{"formula": "SiC", "sg": "P63mc", "case": "substitutional Cr on the Si site at the C core of the basal 30° Shockley partial dislocation, 4H polytype, Burgers vector 1/3⟨1-100⟩, line along ⟨11-20⟩, glide plane (0001), core structure: glide set, with its core atoms paired along the line, one defect per 12.3 Å of line", "xc": "r²SCAN", "remark": "not checked against measurements", "0/-1 charge-state transition energy at the dislocation core, referenced to the bulk valence band edge [eV]": 1.39, "bulk defect level (0/-1) above E_v [eV]": 2.19}